Calculations on a supported Pt_6 cluster on θ-TaN(0001) terminated by a complete NH layer at the next N positions (most stable 3D or vertical isomer) with DFT (PBEsol) (remark: an idealized termination) yield a minimum intra-cluster Pt-Pt bond length of 2.51 Å, a nearest-neighbor distance to a surface H atom of 2.16 Å, a Bader net charge on the supported cluster (positive = electron-deficient) of 0.09 e, a net Hirshfeld spin moment of the cluster of 1.8 Bohr magnetons and a cluster–substrate binding energy excluding the relaxation of the detached cluster (positive = bound) of 5.10 eV.